Calculated properties

| Compound | Method | Remark | DH_298 (bond dissociation enthalpy) [kJ mol⁻¹] |
|---|---|---|---|
| gas-phase reaction BCl2(NCO) → BCl2 + NCO | r2SCAN-D4//PBE0-D3(BJ) | not checked against measurements | 530.1 |